Simulation summary

Compound & Space group & System & Method & Remark & Result \\
\hline
oxygen vacancy with an added hydrogen atom near the interface of Al2O3 deposited on In0.5Ga0.5As(110) & - & in amorphous Al2O3 on top of In0.5Ga0.5As(110), 0.3 Å away from their boundary, interface 1 & HSE06 & one site in one model; includes a wider rearrangement of the stack; the passivant doesn't stay bonded at the defect; its depth differs with its charge; not checked against measurements & passivation reaction energy Er (products minus reactants) using H2 molecules as the reference, with the Fermi level halfway between the In0.5Ga0.5As band edges -0.42 eV \\
ZrSi2 & Cmcm, No. 63 & Sn solute, chemical potentials bounded by the elemental phases or spontaneous vacancy formation, competing compounds not considered & PBEsol on r²SCAN geometries & the same calculation in r2SCAN missed its lab check & activation energy for Si-vacancy-mediated diffusion at equilibrium under Zr-rich conditions, referenced to the most stable site 0.94 eV; activation energy for Si-vacancy-mediated diffusion at equilibrium under Si-rich conditions, referenced to the most stable site 2.08 eV \\
amorphous SiO2 with 4.1 OH groups per square nanometer & - & reaction O-H* + O-Mn(iPr-amd)* → (O)2Mn* + HiPr-amd (later ligand exchange; following O-H* + Mn(iPr-amd)2 → O-Mn(iPr-amd)* + HiPr-amd; the grafted Mn is bonded to one O and one OH of the surface; iPr-amd = N,N'-diisopropylacetamidinato), 1.45 nm² surface cell & r²SCAN+rVV10 & not checked against measurements; a second program differs on some of this step's energies; one patch of a glass that a learned potential made & reaction energy including product desorption 1.47 eV; ΔE(ads. products), pre-desorption reaction energy -0.37 eV; desorption energy E_des (gaseous product) 1.84 eV \\
HfZrO4 & Pc, No. 7 & Y-vacancy pair (Y_Zr–v_O), O site, CN = 1 Hf + 2 Zr, ⟨d⟩ = 2.11 Å, M = 0 μB (q = +1) and 1 μB (q = 0) & HISS & such values missed their lab check & luminescence band width at 0 K for capture of an electron by the defect with charge +1 0.53 eV \\
N2 adsorbate on the Ti-terminated face of bare TiN(111) & - & molecular adsorption, coverage 1.08 nm⁻² & RPBE & the same calculation in r2SCAN+rVV10 missed its lab check; the slab's magnetism is unchecked & ΔE_ads (negative means binding) -2.33 eV \\
monoclinic HfO2 & P21/c & Sn on Hf's site next to interstitial Cu, in its lowest form at each charge & HSE06 & not checked against measurements & defect relaxation volume in charge state -1 at EF = E_VBM 18.6 Å³; relaxation volume ΔV_rel of the -1 charge state, Fermi energy at the conduction band edge 18.5 Å³; slope of defect formation energy vs. (001) biaxial tensile strain, charge state -1, Fermi level at VBM -350 meV/%; first derivative of the defect formation energy with respect to tensile strain, [100] uniaxial stress, q = -1, Fermi level pinned at the top of the valence band -144 meV/% \\
ZrO2:(Mg,Mo) in the polar Pca2₁ phase, on 6.25% and 6.25% of cation sites respectively & - & stress-free, single Zr28Mg2Mo2O64 special quasirandom structure, collective polarization reversal through the Pbcm intermediate with oxygen crossing the cation planes & r²SCAN & not checked against measurements & ΔEsw (switching barrier) 123.3 meV per formula unit; total energy change on polarization reversal with the dopant configuration frozen 4.0 meV per formula unit; spontaneous polarization Ps (half the switched charge along c) 71.4 μC/cm² \\
gaseous AsFBr2 & - & name: dibromofluoroarsine & G0W0@ωB97X-D3(BJ)//ωB97X-D3(BJ) & - & vertical ionization energy from occupied level 7 (counted from the HOMO, degenerate levels as one) 15.9 eV; vertical ionization energy from occupied level 8 (counted from the HOMO, degenerate levels as one) 16.1 eV \\
AlN (P63mc) with Bi on 2.78% of the N sites (1.3×10²¹ cm⁻³) & - & periodic array of neutral dopants, at the undoped r2SCAN lattice, no spin-orbit coupling & LAK on r²SCAN geometries & not checked against measurements & theoretical first moment of the Bi p gap-state energy referenced to the VBM 2.07 eV; theoretical lower edge of the Bi p gap level relative to the VBM 1.83 eV; theoretical upper bound of the Bi p-derived gap state, referenced to the valence band edge 2.46 eV; Bi p gap-state occupancy 100 %; Bi-projected weight of the Bi p-derived gap state 45 % \\
oxygen vacancy with an added fluorine atom near the interface of HfO2 deposited on GaN(0001) & - & a-HfO2/GaN(0001) Ga-face, interface 1, 0.8 Å into the a-HfO2 & HSE06 & one site in one model; includes a wider rearrangement of the stack; not checked against measurements & energy released on binding a free F atom, with the defect in charge state +1 both before and after 6.45 eV; fluorine binding energy referenced to the isolated atom in the n-type limit (Fermi energy at the CBM of GaN, positive if favorable) 5.25 eV \\
wurtzite GaN & P6_3mc, No. 186 & Mn-vacancy pair (Mn_Ga–v_N), charge +2, spin 3/2, about Cs symmetry, nucleus: Ga with 4 N at 1.93 to 1.98 Å, 3.08 Å from the atom with the most spin, mean of 2 alike & r²SCAN on HSE06 geometries & may be spin-contaminated; the isotropic part lacks core polarization; in a test radical the isotropic part was over 25% off the all-electron value & ⁶⁹Ga isotropic hyperfine coupling 17.1 MHz; Ga-69 dipolar hyperfine constant A_dip (A∥ = A_iso + 2A_dip) 1.43 MHz \\
O vacancy with added H near the amorphous La2O3/amorphous SiO2 interface & - & 0.5 Å deep in a-La2O3, measured from interface 1 & TASK & one site in one model; a metastable level in HSE06; the passivant doesn't stay bonded at the defect; a nearby site is lower; a lower state of another sort isn't counted; includes a wider rearrangement of the stack; an unsure charge correction; the same calculation in HSE06 missed its lab check & (+3/+2) charge transition level above the VBM of amorphous La2O3 1.11 eV \\